Computed values

LAK on r²SCAN geometries run on In-Ga-Zn oxide (amorphous, 1:4:1 metal atomic ratio), Ga atom (bonded to 4 O; 3.48 Å from the defect) at an O vacancy holding one H (charge +1; as H on metal; the missing O was bonded to 3 Ga; nearest metals Ga at 1.7 Å, Ga at 1.9 Å, Ga at 2.4 Å, Ga at 3.6 Å and Ga at 3.8 Å) (remark: such values missed their lab check; a learned potential made the glass) finished: ⁷¹Ga quadrupole coupling C_Q (eQV_zz/h) = -16.4 MHz
PBEsol ΔSCF on r²SCAN+rVV10 geometries run on adsorbate-free Mo(110), C atom (bonded to 3 H and Zn, and to Mo of the surface) of intact adsorbed ZnMe2, at a coverage of 0.89/nm² (remark: not checked against measurements; at best metastable, as a reacted form is lower) finished: ΔBE C 1s + φ (ref. C bonded to 3 H and Zn in gaseous ZnMe2, φ of the adsorbate-free surface) = -1.58 eV
HSE06 on r²SCAN geometries run on In-Ga-Zn oxide (amorphous, 10:1:1 metal atomic ratio), O atom (bonded to 2 In, 1 Ga and 1 Zn; 3.03 Å from the defect) at an O vacancy (charge 0; the missing O was bonded to 2 In and 1 Ga; nearest metals In at 1.7 Å, Ga at 1.8 Å, In at 2.6 Å, Zn at 3.7 Å and Ga at 3.8 Å) (remark: such values missed their lab check; a learned potential made the glass) finished: nuclear quadrupole coupling constant C_Q of ¹⁷O = -1.73 MHz
HSE06 run on hexagonal La2O3 (space group P-3m1), Bi on La's site, charge +1, spin 1/2, about C3v symmetry, nucleus: La with 7 O at 2.38 to 2.75 Å, 5.32 Å from the atom with the most spin, mean of 3 alike (remark: this charge is never the stable one; the isotropic part lacks core polarization) finished: ¹³⁹La isotropic hyperfine coupling constant = 8.05 MHz, anisotropic ¹³⁹La hyperfine coupling constant b (A∥ = a + 2b) = 3.29 MHz
PBEsol on r²SCAN geometries run on interstitially incorporated Al in amorphous La2Hf2O7, electron chemical potential at midgap (remark: not checked against measurements; a learned potential made the glass) finished: energetically favoured charge state = 3 e
harmonic transition-state theory on r²SCAN+rVV10//rev-vdW-DF2 run on AlH(CH3)2* → AlH(CH3)* + CH3* on PF3-precovered (3.0 nm⁻²) Al/Rh-terminated RhAl(110), in-plane cell area 1.01 nm² (remark: the same calculation in rev-vdW-DF2 missed its lab check on clean surfaces' barriers; a bond is so stretched that an adsorbate may be little more than its pieces; the layer rearranges into a higher form than its reference, and a lower one may exist) finished: base-10 logarithm of the per-site reverse rate constant in s⁻¹ at 300 °C and unit coverages = 5.9
r²SCAN on HSE06 geometries run on 2H-AlN, defect pair of Ca substituting for Al and B substituting for Al (Ca_Al–B_Al), charge 0, spin 1/2, about Cs symmetry, nucleus: Al with 4 N at 1.87 to 1.92 Å, 1.92 Å from the atom with the most spin finished: e²qQ/h of ²⁷Al = 4.90 MHz, Voronoi atomic spin population ρ = 0.000 electrons
r²SCAN run on 4H-SiC, defect pair of Sc substituting for Si and As substituting for Si (Sc_Si–As_Si), lowest-energy structure taken separately for each charge (remark: not checked against measurements) finished: relaxation volume (charge state +1, electron reservoir at the VBM) = 11.3 Å3, trace of the relaxation volume tensor for q = +1, EF at the CBM = 11.6 Å3, sensitivity of the defect formation energy to biaxial tensile strain in the (001) plane, charge state +1, electron chemical potential at the VBM = -372 meV/%, rate of change of the formation energy with uniaxial-stress tensile strain along [100], q = +1, Fermi energy at the valence band edge, lowest value over orientations = -155 meV/%, formation energy change per unit tensile strain under [100] uniaxial stress, highest value over orientations, q = +1, EF at the valence band maximum = -146 meV/%
r²SCAN+rVV10 run on H-terminated Si0.5Ge0.5(100)-(2×1) with one H per dimer atom, etch step (*Si)GeF3 + HF(g) → *SiH + GeF4(g) (HF breaking the last Ge-Si back bond; once the site has reacted with 2 HF), initial coordination shell of the reacting Ge: 3 F at 1.73, 1.75 and 1.75 Å plus 1 Si at 2.39 Å, scissile bond 2.39 Å, supercell area 1.22 nm² (remark: one random arrangement of the alloy) finished: Ge-F distance at the transition state (a bond that the reaction forms) = 2.00 Å, Si-H distance at the transition state (a bond that the reaction forms) = 1.76 Å, scissile F–H bond length in the transition structure = 1.32 Å, scissile Ge–Si bond length in the transition structure = 2.68 Å, lower limit on the imaginary-mode frequency νi at the saddle point = 1066 cm⁻¹
r²SCAN+rVV10 run on tetragonal (P42/nmc) Hf0.5Zr0.5O2 with Ba on 6.25% of the cation sites and compensating vacancies on 3.12% of the O sites, clamped to the polar phase's (111) plane at 0% biaxial strain, in its own lowest orientation, one quasi-random Hf15Zr15Ba2O62 cell (remark: the tetragonal cell is distorted, and is tetragonal only on average) finished: effective coordination number around Ba = 7.3, average bond length of Ba = 2.608 Å, effective coordination number around Hf = 6.6, average bond length of Hf = 2.133 Å, effective coordination number around Zr = 6.7, average bond length of Zr = 2.155 Å
B3LYP-D4/C-PCM run on fifth transition state in the aqueous cleavage of the Si-N bond of Si(OSiH3)(NH2)2-NHSiH3 (a cluster model of silicon oxynitride) by water (helped by NH3), 3 further explicit waters, etchant at 1 mol/L, associative path; at this point: H transfer finished: Si-N bond distance (bond to the leaving group) = 1.979 Å, abs(ν_imag) = 571 cm⁻¹
ωB97M-V/SMD//B3LYP-D4 run on second transition state in the aqueous cleavage of the Si-N bond of SiF3-NHSi(OH)3 (a cluster model of silicon nitride) by acid hydrolysis with H3O⁺, 3 further explicit waters, etchant at 1 mol/L, associative path; at this point: H transfer finished: WBI of the Si–N bond to the leaving group = 0.76, partial charge on the central Si from IAO population analysis = 1.99 e, IAO charge q(N) of the leaving atom = -1.22 e